Computed values

Formula & Case & Method & Remark & Result \\
\hline
amorphous SiO2 surface bearing 4.1 OH groups per nm² & reaction O-[C3H9Si]* + TiBr4 → O-TiBr3* + [C3H9Si]Br at a full inhibitor layer of (dimethylamino)trimethylsilane (bound by SiMe3(NMe2) + H* → SiC3H9* + C2H7N; 2.8 per nm²), less one molecule per cell,, 1.45 nm² cell, gas at 10 Pa & transition-state theory on rev-vdW-DF2//r2SCAN+rVV10 & not checked against measurements; one patch of a glass that a learned potential made; the slab has a lower form; with estimated vibrations & log10 of the net rate per site in s⁻¹ at 250 °C, ignoring competing reactions -16.6; log10 of the net rate per site in s⁻¹ at 400 °C, ignoring competing reactions -13.0; log10 of the net rate per site in s⁻¹ at 550 °C, ignoring competing reactions -10.6 \\
W(110) (clean surface) & reaction WF6 → WF5* + F* at a full inhibitor layer of acetylacetone (enol) (bound by Hacac → C5H7O2* + ½ H2; 2.7 per nm²), less one molecule per cell,, 1.48 nm² cell & rev-vdW-DF2//r2SCAN+rVV10 & not checked against measurements; an unconfirmed saddle & transition-state energy relative to the separated reactants -2.00 eV; ΔE‡ (from the adsorbed state) 0.02 eV; increase in TS energy caused by the inhibitor, relative to the uninhibited surface, each at its best site -0.43 eV \\
amorphous WO3 with 4.1 OH per nm² (a model of tungsten's native oxide), carrying the product of O-H* + Mo(cht)(CO)3 → O-Mo(CO)3(cht·H)* & reaction Mo(CO)3(cht·H)* + H2 → MoH(CO)3* + cht·H2, 1.46 nm² cell & HSE06-D3(BJ)//r2SCAN+rVV10 & not checked against measurements; a higher saddle may lie on the way; one patch of a glass that a learned potential made; the precursor's own reaction is doubtful & ΔE‡ (from the adsorbed state) 1.20 eV; transition-state energy relative to the separated reactants 1.07 eV \\
aminated monoclinic HfO2(001), with 3.8 bridging NH2 and 3.8 bridging OH per nm² & reaction N-H* + Ru(tmm)(CO)3 → N-Ru(CO)3(tmm·H)* (Ru(tmm)(CO)3 = tricarbonyl(trimethylenemethane)ruthenium), 1.06 nm² cell, gas at 10 Pa & transition-state theory on rev-vdW-DF2//r2SCAN+rVV10 & this method missed its lab check on sticking probabilities; a lower, reacted state exists; the slab has a lower form; with estimated vibrations & log10 of the rate constant from the adsorbed state in s⁻¹ at 250 °C -1.0 \\
Mo(110) (clean surface) & (cyclopentadienyl)indium adsorbed on a full inhibitor layer of (dimethylamino)trimethylsilane (bound by SiMe3(NMe2) → SiC5H14N* + ½ H2; 2.0 per nm²), less one molecule per cell,, 1.54 nm² cell, gas at 10 Pa & transition-state theory on r2SCAN+rVV10 & not checked against measurements; with estimated vibrations & log10 of the equilibrium site occupancy (fraction of sites) by the intact molecule at 250 °C, neglecting reactions 0.0 \\
Si(100)-(2×1) with two H per dimer, one on each dimer atom & reaction Si-H* + MoOCl4 → Si-(MoOCl4·H)*, 1.18 nm² cell, gas at 10 Pa & transition-state theory on HSE06-D3(BJ)//r2SCAN+rVV10 & r2SCAN+rVV10 missed its lab check on sticking probabilities; a higher saddle may lie on the way; an electron probably moves on adsorption; its electronic state is in doubt; the product can fall back, so it assumes a further step that takes 1 s; with estimated vibrations & log10 of the net rate per site in s⁻¹ at 150 °C, ignoring competing reactions -4.3; log10 of the net rate per site in s⁻¹ at 250 °C, ignoring competing reactions -5.9; log10 of the net rate per site in s⁻¹ at 350 °C, ignoring competing reactions -6.9; log10 of the net rate per site in s⁻¹ at 450 °C, ignoring competing reactions -7.7 \\
Mo native oxide, modeled as a-MoO3 with 4.1 OH/nm² & reaction [C4H12NSi]* + Ru(tmm)(CO)3 → [C4H12NSi]Ru(tmm)(CO)2* + CO (Ru(tmm)(CO)3 = tricarbonyl(trimethylenemethane)ruthenium) at a full inhibitor layer of bis(dimethylamino)dimethylsilane (bound by SiMe2(NMe2)2 + H* → SiC4H12N* + C2H7N; 2.0 per nm²), less one molecule per cell,, 1.46 nm² cell, gas at 10 Pa & transition-state theory on rev-vdW-DF2//r2SCAN+rVV10 & not checked against measurements; from a constrained structure, not a true saddle; its electronic state is in doubt; one patch of a glass that a learned potential made; with estimated vibrations & log10 of the net rate per site in s⁻¹ at 150 °C, ignoring competing reactions -15.2; log10 of the net rate per site in s⁻¹ at 250 °C, ignoring competing reactions -12.6; log10 of the net rate per site in s⁻¹ at 350 °C, ignoring competing reactions -10.8 \\
adsorbate-free (111) surface of CoSi2 whose outermost trilayer is Si-Co-Si & reaction Hf(NMe2)4 → C8H23HfN4* + H* (by C-H scission; Hf(NMe2)4 = tetrakis(dimethylamido)hafnium) at a full inhibitor layer of butanethiol (bound by BuSH → C4H9S* + H*; 3.6 per nm²), less one molecule per cell,, 1.10 nm² cell & r2SCAN+rVV10 & not checked against measurements; other bonds change too & adsorbed-product state energy with respect to the isolated reactants -0.47 eV \\
amorphous Al2O3 surface bearing 7.2 OH groups per nm² & reaction O-H* + MoO2Cl2 → O-MoO2Cl* + HCl at a full inhibitor layer of pinacolborane (bound by HBpin + H* → BC6H12O2* + H2; 2.7 per nm²), less one molecule per cell,, 1.11 nm² cell, gas at 10 Pa & transition-state theory on HSE06-D3(BJ)//r2SCAN+rVV10 & not checked against measurements; one patch of a glass that a learned potential made; the slab has a lower form; with estimated vibrations & activation energy for reaction out of the adsorbed state from the Arrhenius equation at 400 °C 1.01 eV; log10 of the rate constant from the adsorbed state in s⁻¹ at 400 °C 5.6; log10 γ (γ = reaction probability per collision) at 400 °C -0.7 \\
θ-TaN(0001) (full NH layer at the lattice positions of the next N) & (dimethylamino)trimethylsilane adsorbed, 0.89 nm² cell & transition-state theory on optB88-vdW//r2SCAN+rVV10 & not checked against measurements; a structure isn't fully relaxed; its electronic state is in doubt & Arrhenius E_a for molecular desorption at 250 °C 0.67 eV; log10(k_des/s⁻¹) for molecular desorption at 150 °C 9.5; log10(k_des/s⁻¹) for molecular desorption at 250 °C 11.0; log10(k_des/s⁻¹) for molecular desorption at 350 °C 12.0; log10(k_des/s⁻¹) for molecular desorption at 450 °C 12.7 \\
bare TiN(100) & tricarbonyl(trimethylenemethane)ruthenium adsorbed on a full inhibitor layer of pinacolborane (bound by HBpin → HBpin*; 2.2 per nm²), 1.78 nm² cell & r2SCAN+rVV10 & - & minimum interatomic distance between O of the adsorbed molecule and H of the inhibitor layer 2.52 Å; height of the precursor Ru atom above the topmost heavy atom of the undisturbed layer 2.8 Å; adsorbate net charge from Bader analysis -0.03 e \\
Ru(0001) (clean surface) & reaction Hf(MeCp)2Me2 → C14H19Hf* + H* (by C-H scission; Hf(MeCp)2Me2 = dimethylbis(methylcyclopentadienyl)hafnium) at a full inhibitor layer of butanethiol (bound by BuSH → C4H9S* + ½ H2; 5.7 per nm²), 1.57 nm² cell, gas at 10 Pa & transition-state theory on rev-vdW-DF2//r2SCAN+rVV10 & not checked against measurements; from a constrained structure, not a true saddle; the final products' energy is unknown; with estimated vibrations & log10 of the net rate per site in s⁻¹ at 150 °C, ignoring competing reactions -67.1; log10 of the net rate per site in s⁻¹ at 250 °C, ignoring competing reactions -55.0; log10 of the net rate per site in s⁻¹ at 350 °C, ignoring competing reactions -46.6 \\
clean TiSi2(001) with the C54 structure & MoCl5 adsorbed on a full inhibitor layer of ethanol (bound by EtOH → C2H5O* + H*; 5.1 per nm²), less one molecule per cell,, 1.57 nm² cell & rev-vdW-DF2//r2SCAN+rVV10 & not checked against measurements; the slab has a lower form & adsorption energy for molecular (undissociated) adsorption, negative if favorable -2.19 eV \\
wz-CoO(0001) with 5.7 bridging OH nm⁻², as a model of the native oxide on cobalt & reaction Ru(cymene)(chd) → Ru(cymene)* + chd (Ru(cymene)(chd) = (1,3-cyclohexadiene)(p-cymene)ruthenium), 1.40 nm² cell & r2SCAN+rVV10 & - & interatomic distance across the newly formed Ru–O bond in the relaxed product 2.16 Å \\
Cu(111) (clean surface) & reaction Ru(tmm)(CO)3 → Ru(tmm)(CO)2* + CO* (Ru(tmm)(CO)3 = tricarbonyl(trimethylenemethane)ruthenium) at a full inhibitor layer of butyl(dimethylamino)dimethylsilane (bound by SiMe2(nBu)(NMe2) → SiC8H20N* + ½ H2; 1.3 per nm²), 1.48 nm² cell & optB88-vdW//r2SCAN+rVV10 & not checked against measurements; the inhibitors move aside, over an unknown barrier & adsorbed-product state energy with respect to the isolated reactants -0.64 eV \\
(0001) surface of β-Si3N4 with 6.0 OH and 6.0 NH groups per square nanometre & reaction Ru(C6H6)(chd) → Ru(C6H6)* + chd (Ru(C6H6)(chd) = (benzene)(1,3-cyclohexadiene)ruthenium), 1.50 nm² cell, gas at 10 Pa & transition-state theory on HSE06-D3(BJ)//r2SCAN+rVV10 & r2SCAN+rVV10 missed its lab check on sticking probabilities; a higher saddle may lie on the way; a lower path may exist; a structure isn't fully relaxed; the saddle covers only part of the step; the saddle may be that of another motion; the slab has a lower form; with estimated vibrations & log10 of the rate constant from the adsorbed state in s⁻¹ at 250 °C -22.4 \\
bare NiAl(110) & reaction Hf(NMe2)4 → Hf(NMe2)3* + NMe2* (Hf(NMe2)4 = tetrakis(dimethylamido)hafnium) at a full inhibitor layer of butanethiol (bound by BuSH → C4H9S* + ½ H2; 6.5 per nm²), 0.92 nm² cell & r2SCAN+rVV10 & not checked against measurements; a surface atom is drawn up, over an unknown barrier; an inhibitor lifts off the surface, over an unknown barrier; an unconfirmed saddle; crowded by its periodic images; includes a rearrangement of the surface & ΔE‡ (from the adsorbed state) 2.31 eV \\
wurtzite ZnO(0001) surface hydroxylated with 5.6 OH/nm² at bridging sites & reaction [C6H6N]* + MoO2Cl2 → Cl* + [C6H6N]MoO2Cl at a full inhibitor layer of aniline (bound by aniline + OH* → C6H6N* + H2O; 4.9 per nm²), 1.44 nm² cell & rev-vdW-DF2//r2SCAN+rVV10 & not checked against measurements; in the adsorbed product the ligand only bridges to the surface; other bonds change too; the polar slab has an unscreened field & adsorbed-product state energy with respect to the isolated reactants -0.13 eV \\
amorphous Ta2O5 surface bearing 4.7 OH groups per nm² & reaction MoCp2H2 → MoH(C5H5)2* + H* (MoCp2H2 = bis(cyclopentadienyl)dihydridomolybdenum), 1.27 nm² cell & optB88-vdW//r2SCAN+rVV10 & r2SCAN+rVV10 missed its lab check on barriers; one patch of a glass that a learned potential made; the slab has a lower form & ΔE‡ (from the adsorbed state) 1.78 eV; transition-state energy relative to the separated reactants 0.33 eV \\
H/Co(0001) (θ = 1 ML, fcc hollows) & reaction Ru(tmm)(CO)3 → Ru(tmm)(CO)2* + CO* (Ru(tmm)(CO)3 = tricarbonyl(trimethylenemethane)ruthenium), 0.84 nm² cell, gas at 10 Pa & transition-state theory on r2SCAN+rVV10 & this method missed its lab check on sticking probabilities; a lower path may exist; another reaction may be faster & activation energy for reaction out of the adsorbed state from the Arrhenius equation at 250 °C 1.88 eV; log10(A / s⁻¹) for the reaction from the adsorbed state at 250 °C 11.1; log10 of the rate constant from the adsorbed state in s⁻¹ at 250 °C -7.0; log10(k_rev/s⁻¹) at 250 °C 0.3; log10 of the forward rate per site in s⁻¹ at 250 °C, ignoring the reverse reaction -15.7 \\
a-TiO2 (4.1 OH nm⁻²) holding the O-Ru(C5H5)(CO)2* left by the reaction of dicarbonyl(cyclopentadienyl)ethylruthenium with O-H*, which releases C2H6 & H2 adsorbed, 1.46 nm² cell & transition-state theory on optB88-vdW//r2SCAN+rVV10 & not checked against measurements; one patch of a glass that a learned potential made & log10(k_des/s⁻¹) for molecular desorption at 150 °C 12.9; log10(k_des/s⁻¹) for molecular desorption at 250 °C 12.9; log10(k_des/s⁻¹) for molecular desorption at 350 °C 13.0; log10(k_des/s⁻¹) for molecular desorption at 450 °C 13.0 \\
OH-terminated disordered RuO2 layer on Ru(0001) at 3.8 OH/nm², modelling native ruthenium oxide & pentakis(dimethylamido)tantalum adsorbed, 1.57 nm² cell & r2SCAN+rVV10 & one patch of a glass that a learned potential made & adsorption-induced dipole moment per cell, positive if its positive end points away from the surface 1.04 e Å; work function change ΔΦ on adsorption -1.19 eV; ZPE correction to E_ads 0.12 eV; ΔS_ads^harm at 250 °C, 1 bar -258 J/(mol K) \\